First-principles data

Calculations on the reaction NH* + O* → OH* + N* on Si-terminated CoSi2(111) precovered with 16.1 Si per nm² (surface cell area 1.12 nm²) with r²SCAN+rVV10//rev-vdW-DF2 (remark: not checked against measurements; the surface itself rearranges) yield a ΔE of reaction with adsorbates at infinite separation of -0.23 eV.
With r²SCAN, we obtain for PtIn2 (Fm-3m) (remark: not checked against measurements) a squared free-carrier (Drude) plasma energy of 63.4 eV².
Calculations on an O atom (neighbours Ga at 1.94 Å (which has 4 O), In at 2.10 Å (4 O), In at 2.11 Å (5 O); 3.02 Å from the defect) at an O vacancy (charge +1; the missing O was bonded to 3 In; nearest metals In at 1.8 Å, In at 2.0 Å, In at 2.2 Å, Zn at 3.2 Å and Zn at 3.4 Å) in amorphous InGaZnO4 of low density (4.75 g/cm³) with LAK on r²SCAN geometries (remark: not checked against measurements; a learned potential made the glass; this form is never the stable one in HSE06) yield a one-third of the trace of the ¹⁷O hyperfine tensor of -69.4 MHz, a principal ¹⁷O hyperfine coupling constant of smallest magnitude of -57.7 MHz, a ¹⁷O hyperfine coupling Ayy (intermediate-magnitude principal value) of -58.2 MHz and a largest-magnitude principal value of the ¹⁷O hyperfine tensor of -92.4 MHz.
With ωB97M-V//ωB97X-D3(BJ), we obtain for the gas-phase dissociation As(SiMe3)Cl2⁺ → As(SiMe3)Cl + Cl⁺ (remark: not checked against measurements) a ΔE of dissociation at 0 K of 8.02 eV.
Calculations on a shorted capacitor of tetragonal (P4mm) BaTiO3 (001) between RuO2-ended SrRuO3(001) electrodes (21 cation planes thick, ending in BaO, cubic perovskite SrRuO3 strained to fit the film, abrupt single-domain model) with PBEsol with a finer k-mesh on r²SCAN+rVV10 geometries (remark: the same calculation in HSE06 missed its lab check; sensitive to spin; a band edge is near the Fermi level in r2SCAN+rVV10, so carriers may spill into the film) yield a φBn at the interface where P points from the electrode into the film of 0.82 eV, an EC − EF at the interface that the polarisation points towards of 0.06 eV, an EF − EV at the interface that the polarisation points away from of 0.98 eV and a hole Schottky barrier height with polarization pointing toward the interface of 1.75 eV.
With r²SCAN, we obtain for a Zn atom (bonded to 4 O; to 5 O without the defect; 2.21 Å from the defect) at an O vacancy (charge 0; the missing O was bonded to 2 Ga and 2 Zn; nearest metals Zn at 1.6 Å, Ga at 1.6 Å, Zn at 2.2 Å, Ga at 2.3 Å and Ga at 3.2 Å) in amorphous Ga-Zn oxide (Ga:Zn = 5:1) (remark: such values missed their lab check; a learned potential made the glass) a ⁶⁷Zn quadrupole coupling C_Q (eQV_zz/h) of 13.9 MHz and an EFG asymmetry parameter η of 0.66.
Calculations on removal of the (CH3)3CN ligand from adsorbed W((CH3)3CN) on W(110) to form W* + (CH3)3CN* with optB88-vdW//rev-vdW-DF2 (remark: this method puts whole depositions too far uphill; a bond is so stretched that an adsorbate may be little more than its pieces; a ligand is bound by another atom than usual) yield a ΔE of reaction with adsorbates at infinite separation of -0.19 eV.
With r²SCAN+rVV10, we obtain for atomic F adsorbed on GaAs(110), with one OH on each top Ga and one H on each top As (coverage 0.74 per nm²) (remark: not checked against measurements; a self-trapped state could be lower; the gap nearly closes, so it's sensitive to the cell and method; the surface is metastable, as it has a lower form; at best metastable, as a reacted form is lower in r2SCAN+rVV10; a bond of the surface opens) an E_ads (negative for stable adsorption) of -3.05 eV and an adsorption energy relative to ½ F2 of -2.19 eV.
Calculations on the reaction O-H* + Si2H6 → O-SiH2(SiH3)* + H2 (first ligand exchange) on amorphous SiO2 with 4.1 OH per nm² (1.45 nm² cell) with RPBE//r²SCAN+rVV10 (remark: r2SCAN+rVV10 missed its lab check on barriers; one patch of a glass that a learned potential made) yield a reaction barrier with respect to the adsorbed initial state of 1.83 eV, an energy of the activated complex with the isolated reactants taken as zero of 2.01 eV, an activation barrier for the reverse reaction, starting from the adsorbed products of 2.25 eV and an effective barrier with desorption included (largest climb from any state to a later one along the reaction path) of 2.01 eV.
Calculations on the reaction H* + H* → H2(g) (recombinative desorption) at neighbouring atoms of two dimers in one row (Si-H and Si-H) on otherwise clean Si(001)-2×1, calculated in a cell of four dimers (1.18 nm² surface cell) with transition-state theory on rev-vdW-DF2//r²SCAN+rVV10 (remark: r2SCAN+rVV10 missed its lab check on barriers; a bare dimer is flat rather than buckled in some state; a state with two lone dangling bonds may have a lower, spin-polarized form; an unconfirmed saddle) yield a log₁₀ of the first-order rate constant for barrier crossing at 400 °C, in s⁻¹ of -0.5, a log₁₀ of the first-order rate constant for barrier crossing at 600 °C, in s⁻¹ of 3.0, a log₁₀ of the first-order rate constant for barrier crossing at 800 °C, in s⁻¹ of 5.1 and a log₁₀ of the first-order rate constant for barrier crossing at 1000 °C, in s⁻¹ of 6.6.
Calculations on gaseous Zr(MeCp)Me⁻ (quartet, anion of: methyl(methylcyclopentadienyl)zirconium) with ωB97M-V//ωB97X-D3(BJ) (remark: a ground state's spin is unsure) yield an electronic energy of the doublet relative to the quartet of -0.17 eV.
With GGA-PBEsol, we obtain for wz-GaN ((0001) film, equibiaxial strain +1% (tensile positive)) (remark: not checked against measurements) an electromechanical coupling coefficient k_t² of 2.0 %.
With rev-vdW-DF2, we obtain for TaCl5 adsorbed on TiN(111), with a full layer of NH in the places of the next N (coverage 1.08 per nm², intact) (remark: not checked against measurements; an idealized termination) an E_ads (negative for stable adsorption) of -0.90 eV.
Calculations on slip by 1/3[-12-10] on (10-10) in InAs (P63mc) (between atomic planes 1.24 Å apart, between its closer planes) with r²SCAN yield a magnitude of the slip vector of 4.311 Å.
With ωB97M-V/SMD//B3LYP-D4, we obtain for the first transition state in the aqueous cleavage of the Si-O bond of Si(OH)2F-OH by H3PO4 (3 further explicit waters, etchant at 1 mol/L, associative path; at this point: Si-O forms) a Wiberg bond order between the central Si and the leaving O of 0.74, an IAO partial charge of the central Si of 1.95 e, a charge of the departing O atom in the intrinsic atomic orbital basis of -0.92 e and a Wiberg bond index of the forming Si–O bond of 0.24.
With r²SCAN, we obtain for the hcp Ru (10-11)[1-210] symmetrical tilt grain boundary containing Ti (substitutional at Ru site, 2.53 solute atoms/nm²) a shortest titanium-ruthenium distance of 2.63 Å, a Bader charge on the titanium solute of 1.46 e and a normal expansion relative to the clean grain boundary of 0.03 Å.
With optB86b-vdW, we obtain for a parallel bilayer of Bi2Se3 on InSe sliding from AbbA BcAbC to AbbA CaBcA stacking (stacking order: bottom → top, anions: uppercase, in-plane lattices: strained to match) (remark: not checked against measurements; sensitive to the choice of valence shells) an interlayer binding energy (in AbbA CaBcA stacking) of 20.30 meV/Å², a sliding barrier (out of AbbA CaBcA stacking) of 25.04 meV per unit cell, a sliding barrier per area (out of AbbA CaBcA stacking) of 1.735 meV/Å², a sliding barrier (out of AbbA BcAbC stacking) of 20.92 meV per unit cell and a peak interlayer shear stress (out of AbbA CaBcA stacking) of 363 MPa.
Calculations on the abstraction saddle point of the gas-phase reaction NbCl5 + CH3 → NbCl4 + CH3Cl (doublet-state reaction) with ωB97X-D3(BJ) yield a Nb···Cl separation in the bond undergoing cleavage of 2.32 Å, a MBO(Nb–Cl) for the breaking bond of 1.03, an interatomic distance R(C-Cl) of the incipient bond of 2.48 Å and a Mayer bond order between the bond-forming C and Cl atoms of 0.22.
With harmonic transition-state theory on optB88-vdW//rev-vdW-DF2, we obtain for SiClI2* → SiI2* + Cl* on Ni/Si-terminated NiSi(111) (remark: the same calculation in rev-vdW-DF2 missed its lab check on barriers; the surface itself rearranges; a bond is so stretched that an adsorbate may be little more than its pieces) a log10 of the site-normalized backward rate constant in s⁻¹ at unit coverages, 300 °C of 5.1.
Calculations on the gas-phase ligand exchange Al(CH3)2Cl + Al(CH3)2Cl → Al(CH3)Cl2 + Al(CH3)3 with ωB97X-D3(BJ) yield a Al-C distance (reacting bond in the reactant) of 1.94 Å, a Al-C Mayer bond order (reacting bond in the reactant) of 1.10, a Al-Cl distance (reacting bond in the reactant) of 2.11 Å, a Al-Cl Mayer bond order (reacting bond in the reactant) of 1.14 and a Hirshfeld charge on the Al in the reactant of 0.58 e.
With DD-RSH-CAM, we obtain for the Pt(Si) defect in β-silicon nitride (P6_3/m, #176) a nearest-neighbour Pt–N distance, charge state +2 of 1.80 Å, a distance of the Pt atom from the lattice site, charge +2 of 0.27 Å, a nearest-neighbour Pt–N distance, charge state +1 of 1.84 Å, a distance of the Pt atom from the lattice site, charge +1 of 0.33 Å, a nearest-neighbour Pt–N distance, charge state 0 of 1.87 Å and a distance of the Pt atom from the lattice site, charge 0 of 0.41 Å.
With a collision-limit estimate on ωB97M(2)//PBE0-D3(BJ), we obtain for the gas-phase reaction GaH2(SMe) → GaH2 + SMe (remark: not checked against measurements) an upper-bound log10 k(p→∞) at 200 °C, with k in s⁻¹ of -20.8, an upper-bound log10 k(p→∞) at 300 °C, with k in s⁻¹ of -14.1 and an upper-bound log10 k(p→∞) at 400 °C, with k in s⁻¹ of -9.4.
With LAK, we obtain for Pd3Ca2Sb4 (I4/mmm, #139) (r2SCAN-relaxed structure) a mean Fermi velocity vF of 6.07 ×10⁵ m/s.
Calculations on a Si dangling bond (backed by three C) with added OH near the interface of SiO2 on the polar faces of 4H-SiC (0.8 Å deep in 4H-SiC, interface 1, Si-face (0001) 4H-SiC/SiO2) with HSE (remark: one site in one model; the site was built around H, so may be tight; a lower structure may be missing; not checked against measurements) yield a passivation reaction energy (negative if exothermic) exchanging atoms with O2 molecules and H2 molecules (Fermi level at mid-gap of 4H-SiC) of -4.14 eV and a passivation reaction energy (negative if exothermic) from H2O, releasing 1/2 H2 (Fermi level at mid-gap of 4H-SiC) of -1.52 eV.
Calculations on a single interstitial Co atom in a-SiO2 (ground-state site in each structural model, averaged over models) with PBEsol on r²SCAN geometries (remark: not checked against measurements; a learned potential made the glass) yield a transition level ε(+2/+1) measured from the VBM of 1.49 eV.
Calculations on RuCp2 adsorbed on hydroxylated monoclinic HfO2(-111), with 2.3 terminal OH, 2.3 bridging OH and 2.3 H2O per nm² (0.76 intact molecules per nm²) with RPA+rSE@PBEsol//r²SCAN+rVV10 (remark: not checked against measurements) yield an E_ads (negative for stable adsorption) of -0.73 eV.
Calculations on the reaction HF(g) → HF(surface, split or whole) on previously adsorbate-free (100) face of MgO loaded with 17.0 HF per square nanometer (1.41 nm² surface cell) with rev-vdW-DF2//r²SCAN+rVV10 (remark: not checked against measurements; a rebuilt layer, which a real surface needn't reach) yield a mean reaction energy between zero coverage and this coverage of -1.48 eV and an interval-averaged reaction energy (coverage from 11.4/nm² to the current coverage) of -1.27 eV.
Calculations on OH⁻-mediated Si–N bond breaking in the Si(OH)3-NH2 cluster model of silicon nitride in water (microsolvated by 3 extra waters, 1 mol/L etchant, associative route) with LC-ωPBE-D3(BJ)/SMD//B3LYP-D4 (remark: this method missed its lab check) yield a free energy of the pre-reaction complex with respect to the isolated reactants at 25 °C of 1.5 kJ mol⁻¹, a G(TS1) − G(separated reactants) for Si–O formation at 25 °C of 48.3 kJ mol⁻¹, a free energy of intermediate 1 (adduct) at 25 °C with respect to the separated reactants of 23.3 kJ mol⁻¹, a ΔG‡(TS2, H transfer) measured from the separated reactants at 25 °C of 35.7 kJ mol⁻¹, a Gibbs energy ΔG of the 2nd intermediate (addition complex) relative to the infinitely separated reactants at 25 °C of 8.9 kJ mol⁻¹ and a Gibbs free energy of TS3 (H transfer) relative to the separated reactants at 25 °C of 11.7 kJ mol⁻¹.
Calculations on the Sb–Ta pair (neutral atoms, isolated) (head-on approach along the lowest potential curve found, at the stated c.m. energy) with scalar-relativistic PBE0 (remark: not checked against measurements; lacks spin-orbit coupling, which matters here) yield a minimum approach distance at an energy of 1 eV of 2.004 Å, a minimum approach distance at an energy of 3 eV of 1.928 Å, a minimum approach distance at an energy of 10 eV of 1.767 Å, a minimum approach distance at an energy of 30 eV of 1.539 Å and a minimum approach distance at an energy of 100 eV of 1.250 Å.
Calculations on an isolated pair of neutral Cl and Pb atoms (lowest electronic state found, relative to the separate atoms) with scalar-relativistic PBE0 (remark: not checked against measurements) yield an interaction energy at a separation of 0.7 Å of 676.8 eV, an interaction energy at a separation of 0.8 Å of 410.8 eV and an interaction energy at a separation of 0.9 Å of 257.3 eV.
With optB88-vdW//rev-vdW-DF2, we obtain for the reaction Mo(CH2CHCH2)Cp(CO)2* → Mo(CH2CHCH2)Cp(CO)* + CO* on Mo(110) precovered with 1.7 CH2CHCH2 per nm² (surface cell area 1.75 nm²) (remark: the same calculation in rev-vdW-DF2 missed its lab check on clean surfaces' barriers; an adsorbed state may be short-lived) an activation barrier relative to the adsorbed reactant of 0.13 eV.
With RPBE//rev-vdW-DF2, we obtain for Al(acac)(CH3) adsorbed on Al-terminated θ-CuAl2(001) precovered with 10.9 O per nm² (1.46 nm² cell, acac: acetylacetonate) (remark: the same calculation in rev-vdW-DF2 missed its lab check on clean surfaces; the surface itself rearranges; the layer rearranges into a lower form than its reference; the layer has a lower arrangement that the search missed; may include a further rebuilding of the surface) an E_f (vs. Al(s), CH4(g), H2O(g), H2(g)) of 4.50 eV.